With hybrid DFT (HSE06), we obtain for the (10-10) surface of La2Pd3Zn6 (P-62m) (19.8 Å film) a calculated band-gap energy of 0.0 eV.

Calculations on a (101)-oriented surface of IrCoGe<sub>4</sub> (#123) (thickness t = 13.3 Å) with BLYP yield an electronic DOS in a window of about ±0.2 eV centered on the Fermi energy of 0.482 states/eV per atom.

With DFT (r2SCAN), we obtain for neutral v<sub>As</sub> (next to 1 As, 2 Au and 1 Ni) in NiAu<sub>3</sub>As<sub>8</sub> (#148) (24-atom supercell, elemental reference states) a ΔE<sub>f</sub> of 1.3 eV.

Calculations on Al<sub>21</sub>Si<sub>2</sub>P<sub>10</sub>As<sub>9</sub> (#143) (distant pair) with hybrid DFT (HSE06) yield a calculated maximum bandgap in the neighbourhood of the Fermi energy of 1.813 eV and a calculated HOMO-LUMO energy gap ΔE<sub>HL</sub> of 0.000 eV.

Calculations on a (10-11)-oriented surface of Ge<sub>5</sub>Si (#189) (8.8 Å slab, dangling bonds saturated with H) with DFT (r2SCAN) yield a calculated direct band gap of 1.793 eV.

With PET-OMat-S (machine-learned potential), we obtain for Pt<sub>4</sub>CoNiCu<sub>8</sub> (#10) a Voigt–Reuss–Hill shear modulus of 71.24 GPa, a Hill Young's modulus E<sub>H</sub> of 188.3 GPa, a maximum phonon frequency at Γ (simulation cell) of 264.4 cm-1, an energy of mixing ΔE<sub>mix</sub> (reference states: Pt<sub>2</sub>NiCu<sub>4</sub> and Pt<sub>2</sub>CoCu<sub>4</sub>, both in space group R-3m) of 3.620 meV/atom, a Poisson's ratio (Voigt–Reuss–Hill average) of 0.322 and a longitudinal sound velocity v<sub>l</sub> (polycrystalline) of 4.598 km s⁻¹.

Calculations on a (010)-oriented surface of diantimony triselenide (#11) (thickness t = 6.0 Å) with hybrid DFT (HSE06) yield an average nearest-neighbour interatomic distance of 2.506 Å, a slab thickness d between the centres of the outermost atoms of 6.280 Å and a shortest interatomic distance of 2.402 Å.

Calculations on MnCoFePt5Pd2Ni2 (Pm) with DFT (r2SCAN) yield a magnetic moment of 1.1 Bohr magnetons per atom.

Calculations on Ti<sub>3</sub>Co<sub>2</sub>Au<sub>3</sub> (#189) with PET-OMat-S (machine-learned potential) yield a bulk modulus B of 156 GPa.

With SG4, we obtain for a (110)-oriented surface of RhInBi (#216) (thickness t = 11.4 Å) a workfunction of 4.2 eV.

Calculations on MgLa<sub>2</sub>VO<sub>6</sub> (#148) with DFT-LDA yield a calculated maximum bandgap in the neighbourhood of the Fermi energy of 2.030 eV and a calculated HOMO-LUMO energy gap ΔE<sub>HL</sub> of 0.000 eV.

Calculations on a (100)-oriented surface of Cs<sub>2</sub>AsF<sub>5</sub> (#107) (thickness t = 13.2 Å) with DFT (r2SCAN) yield an ionization energy of 6.3 eV.

With r2SCAN+rVV10, we obtain for Se<sub>Br</sub> (5-fold site) in Rb<sub>2</sub>HfClBr<sub>5</sub> (#107) (1-in-20 replacement) a total spin magnetic moment of the cell of 1 μ_B and a maximum local spin moment of 0.585 μ_B.

With hybrid DFT (HSE06), we obtain for a (0001)-oriented surface of La<sub>3</sub>Co<sub>3</sub>Bi (#176) (thickness t = 8.5 Å) an electronic DOS in a window of about ±0.2 eV centered on the Fermi energy of 0.387 states/eV per atom, a spin polarization around the Fermi energy of 51.11 % and a maximum local spin moment of 1.283 μ_B.

With hybrid DFT (HSE06), we obtain for Ga<sub>Zn</sub> in ordered Mg<sub>2.5</sub>Zn<sub>0.5</sub>Ag (#55) (1-in-4 replacement) an electronic DOS in a window of about ±0.4 eV centered on the Fermi energy of 0.252 states/eV per atom.

With DFT (r2SCAN), we obtain for CoNiPt2 (P-1) a formation enthalpy of -0.1 eV/atom.

With DFT-LDA, we obtain for neutral v<sub>Te</sub> (5-fold site) in Pd<sub>2</sub>SnTe<sub>3</sub>Se<sub>3</sub> (#8) (27-atom supercell, elemental reference states) (remark: doubtful: it includes the strain energy of another functional's geometry) a ΔE<sub>f</sub> of 1.0 eV.

With hybrid DFT (HSE06), we obtain for Mg<sub>3</sub>Cd<sub>2</sub>HgTe<sub>6</sub> (#8) a calculated maximum bandgap in the neighbourhood of the Fermi energy of 1.772 eV and a calculated HOMO-LUMO energy gap ΔE<sub>HL</sub> of 1.772 eV.

With DFT (r2SCAN), we obtain for neutral O<sub>i</sub> in Au<sub>3</sub>Ag<sub>3</sub>Al<sub>2</sub> (#189) (24-atom supercell) a largest displacement of a host atom of 0.377 Å.

With rVV10, we obtain for Cr3Si-type Mo<sub>3</sub>Al an electronic DOS in a window of about ±0.4 eV centered on the Fermi energy of 0.449 states/eV per atom.

With rigid-ion Morse (force field), we obtain for a (100)-oriented surface of strontium zincate (#62) (thickness t = 14.5 Å) (remark: doubtful: the cells may differ in a second way, such as a distortion that only some of them made, so their differences needn't come from the stated change) a specific surface energy of 1.5 J m⁻².

With hybrid DFT (HSE06), we obtain for Ba substituting for La in LaCuO3 (R-3c) (1 in 8) an electronic DOS in a window of about ±0.4 eV centered on the Fermi energy of 0.156 states/eV per atom.

With DFT (PBEsol), we obtain for a (11-20)-oriented surface of Rb<sub>4</sub>PtAs<sub>2</sub> (#166) (thickness t = 11.6 Å) a workfunction of 2.2 eV.

Calculations on Ti<sub>5</sub>Te<sub>4</sub> (#87) with DFT (PBEsol) yield an electronic DOS in a window of about ±0.4 eV centered on the Fermi energy of 0.824 states/eV per atom.